Calculated properties

formula  space group  case  functional  calculated energy band gap [eV]
Zn₂Sn₂P₃As  C2  +2% biaxial strain parallel to (010), zero out-of-plane strain  PBEsol+U  0.54
Pt8GeSi7  Cm  on the lattice of Ni8GeSi7  r2SCAN meta-GGA  0.00